First-principles data

Within r2SCAN+rVV10, Ba(C2H2O4)(C2O4)·2H2O (space group C2/c, #15) is found to have a hole effective mass along [010] of 12 m_e, an effective hole mass along a direction 11° from the a axis of 14 m_e and a mh at 11° to the (001) plane normal of 28 m_e.
Sr2CuO2Se (space group P4/mmm) was studied in r²SCAN, where its mean atoms-in-molecules (AIM) charge on Sr equals 1.53 e, its mean atoms-in-molecules (AIM) charge on Cu equals 1.02 e, its mean atoms-in-molecules (AIM) charge on O equals -1.31 e and its mean atoms-in-molecules (AIM) charge on Se equals -1.47 e.
Within r²SCAN, PtAg6Au (space group P4/mmm, #123) is found to have a Re εr at 633 nm wavelength of -12 and an imaginary relative permittivity (2nk) at 633 nm of 8.0.
Within r²SCAN, MgZnAl (space group P-62m) is found to have a mean atoms-in-molecules (AIM) charge on Mg of 1.56 e, a mean atoms-in-molecules (AIM) charge on Zn of -2.09 e and a mean atoms-in-molecules (AIM) charge on Al of 0.53 e.
LuTa3O9 (space group P2_1/m, #11) was studied in r²SCAN, where its K/G equals 1.67, its longitudinal speed of sound equals 5.53 km/s, its transverse elastic wave velocity vt equals 3.19 km/s, its mean sound speed equals 3.54 km/s, its Debye temperature equals 459 K and its minimum lattice thermal conductivity equals 1.3 W/(m·K).
Within r²SCAN, La2AuGa7 (space group P-4m2, #115) is found to have an optical reflectivity R at 450 nm of 61 %, an optical reflectivity R at 550 nm of 62 %, an optical reflectivity R at 633 nm of 62 % and an optical reflectivity R at 650 nm of 62 %.
Within r²SCAN, TiMnGa2 (space group P4/mmm, #123) is found to have a Re εr at 633 nm wavelength of 4.1 and an imaginary relative permittivity (2nk) at 633 nm of 19.
YGaSn2 (space group P4/mmm, #123) was studied in r²SCAN, where its mean atoms-in-molecules (AIM) charge on Y equals 1.56 e, its mean atoms-in-molecules (AIM) charge on Ga equals -0.44 e and its mean atoms-in-molecules (AIM) charge on Sn equals -0.56 e.
Within r²SCAN, Sr2Rh2ZnGa (space group Ibam, #72) is found to have a Rh–Ga nearest-neighbor distance of 2.50 angstrom, a Rh–Zn nearest-neighbor distance of 2.57 angstrom and a Sr–Zn nearest-neighbor distance of 3.23 angstrom.
Within r²SCAN, Sr3Ni4Al2 (space group C2/m, #12) is found to have a Ni–Al nearest-neighbor distance of 2.39 angstrom and a Sr–Ni nearest-neighbor distance of 3.03 angstrom.
BaY2MnS5 (space group I4/mcm, #140) was studied in r²SCAN, where its maximum spin moment within an atomic sphere equals 3.99 μ_B.
Within r²SCAN, Y3NiGa5 (space group P-62m, #189) is found to have an atomic volume of 19.1 Å³/atom.
Experiment gives NaH2PO4(H2O) (phase not stated) a density of 2.04 g/cm³ (orthorhombic). Within r2SCAN+rVV10, Na3P3O9·6H2O (space group P-1, #2) is found to have an energy above the convex hull of 27 meV per atom, a cohesion energy of 4.26 eV atom⁻¹ and a volumetric mass density of 2.04 g/cc.
Within r²SCAN, Ca3Zn6Sn5 (space group Pmmn) is found to have a 3d-projected local density of states at the Fermi level per eV per calcium atom of 0.30, a 3d-projected local density of states at the Fermi level per eV per zinc atom of 0.010, a 5s-projected local density of states at the Fermi level per eV per tin atom of 0.027 and a 5p-projected local density of states at the Fermi level per eV per tin atom of 0.39.
Within r²SCAN, Y2TaRu5Si2 (space group P4/mbm, #127) is found to have a Vzz at the Y nucleus of 9.46 ×10²¹ V/m², a quadrupole asymmetry parameter for yttrium of 0.59, a Vzz at the Ta nucleus of -3.11 ×10²¹ V/m², a quadrupole asymmetry parameter for tantalum of 0.00, a Ta NQCC (absolute value) of 238 MHz and a highest ν_NQR(Ta) of 51.1 MHz.
Within r²SCAN, Ti4RhIr3 (space group I4/mmm) is found to have a bulk modulus K of 235 GPa.